Simulation summary

Formula  System  Functional  Remark  ¹⁷O quadrupole coupling constant (C_Q) [MHz]
amorphous InGaZnO4 of low density (5.24 g/cm³)  O atom (bonded to 1 In and 2 Zn; 3.99 Å from the defect) at interstitial H (charge +1; as a hydroxyl; nearest metals Ga at 2.4 Å, Zn at 2.7 Å, Zn at 2.9 Å, Zn at 2.9 Å and Ga at 3.1 Å)  LAK on r2SCAN geometries  such values missed their lab check; a learned potential made the glass; the sign means little, as η is near 1  4.66